First-principles data

## cubic Mo (Im-3m), Al_Mo-B_i pair, 108-site supercell, pair separation 4.77 Å, 1 common host neighbor, B coordinated by 6 Mo
RPBE on rescaled r2SCAN geometries results
remark: not checked against measurements; too high if a lone guest has a lower form; the interaction reaches far, so further shells and periodic images may matter
binding energy (positive if they attract): 0.324 eV